Calculated properties

| Formula | Symmetry | Case | Theory | Remark | Substitution energy [eV] |
|---|---|---|---|---|---|
| MgZn7S5Te3 | Cm | Hg substituting for Zn (site 4 of 7), 1 in 14 | PBEsol | - | 1.2 |
| Hf3NbAl8 | Cm | Zn_Al (site 2 of 4), on 1 of 24 sublattice sites | OFR2 | doubtful: it includes the strain energy of another functional's geometry | -0.2 |
| D022 niobium trialuminide | - | Sn_Al (site 2 of 2), on 1 of 27 sublattice sites | PBEsol | - | 0.9 |
| B8 aluminum phosphide | - | Te_P, on 1 of 18 sublattice sites | LAK | doubtful: it includes the strain energy of another functional's geometry | 0.9 |
| InSb2O4Br | P4/mmm | I_Br, on 1 of 4 sublattice sites | SOGGA | doubtful: it includes the strain energy of another functional's geometry | 0.6 |
| RuAl2 | I4/mmm | Ti substituting for Al, 1 in 18 | WC | doubtful: it includes the strain energy of another functional's geometry | 0.5 |
| Ba2TaRuO6 | Fm-3m | Sb_Ta, on 1 of 4 sublattice sites | r2SCAN+D3(BJ) | - | 6.5 |
| Sc2O2ClBr | - | Se_Br in a sheet, on 1 of 4 sublattice sites | PBEsol | - | 2.7 |
| Y2PtSi3 | P6/mmm | Ni_Pt, on 1 of 4 sublattice sites | PET-OMat-S (machine-learned potential) | - | 0.9 |
| CuAsO4 | I-4 | Ag_Cu, on 1 of 4 sublattice sites | r2SCAN+D3(BJ)-ATM | - | 1.2 |
| HfPt9Sn2 | P4/mmm | Au substituting for Pt (site 3 of 4), 1 in 36 | PBEsol | - | 0.6 |
| MnRh2Ga | Fm-3m | Co substituting for Mn, 1 in 8 | PBEsol | - | 0.9 |
| Sc3Pd2In4 | P3 | Hf_Sc, on 1 of 9 sublattice sites | HSE06 | - | 0.9 |
| BaAs2 | Pc | Sb_As (site 4 of 6), on 1 of 24 sublattice sites | BEEF-vdW | doubtful: it includes the strain energy of another functional's geometry | 0.2 |
| Hf2Sn2S7Se | Pm | Bi_Sn (next to 4 S and 2 Se), on 1 of 4 sublattice sites | r2SCAN+D3(BJ) | doubtful | 1.1 |
| wolframite-type scandium niobate | P2/c | Ag_Sc, on 1 of 4 sublattice sites | LDA | doubtful: it includes the strain energy of another functional's geometry | 10.5 |
| HfNb2P | Cmcm | Ti_Hf, on 1 of 6 sublattice sites | MS-PBEl | doubtful: it includes the strain energy of another functional's geometry | 0.3 |
| Ba3In2O5Se | P4/mmm | P_Se, on 1 of 4 sublattice sites | SOGGA | doubtful: it includes the strain energy of another functional's geometry | 3.0 |
| NiZnAs | F-43m | Mg_Zn, on 1 of 8 sublattice sites | r2SCAN | - | -0.6 |
| Ga3Al4P2As5 | R3m | Se_As (site 1 of 5), on 1 of 15 sublattice sites | SevenNet-0 (machine-learned potential) | - | -0.3 |
| Cu2PS4 | I-42m | Se_P, on 1 of 8 sublattice sites | r2SCAN | - | 2.7 |
| Sr2Ca6Ir | Fm-3m | La substituting for Ca, 1 in 24 | BLYP | doubtful: it includes the strain energy of another functional's geometry | -0.1 |
| ordered GaTe0.5S0.5 | - | Sn_Ga (next to 1 Ga and 3 Te) in a sheet, on 1 of 18 sublattice sites | PBEsol | - | 1.2 |
| D019 MoCo3 | P63/mmc | Ge substituting for Co, 1 in 18 | r2SCAN | doubtful | 0.0 |